According to r2SCAN, hexagonal RuB in P6̄m2 has a reflectance at 589 nm of 43.06 %, an index of refraction at 589 nm of 3.358, an imaginary part of the refractive index at 589 nm of 2.144, an index of refraction at 193 nm of 2.381 and an imaginary part of the refractive index at 193 nm of 2.095. At the PBEsol level, Hf4Zr2GaBi2 in Amm2 shows a cell volume per atom of 21.6 Å^3/atom.